Calculated properties

- La3CaBa4Te8 (space group R-3m): r²SCAN+rVV10 formation energy -1.96 eV/atom